Q: What does DD-r2SCAN give for a P_O center in monoclinic hafnia (space group P21/c, monoclinic) (oxygen site having 3 hafnium neighbours, mean distance 2.08 Å, excess of spin-up over spin-down worth 1 μB at charge +2 and 0 μB at charge +1, charge +1 relaxed to a metastable form) (remark: it has rearranged away from the named sites; one charge is never the lowest (negative U); the host also self-traps holes; such values missed their lab check)?
A: The vertical emission energy for radiative hole capture at charge state +1 is 2.12 eV and the vertical optical ionization energy, hole to the valence band, initial charge state +2 is 4.13 eV.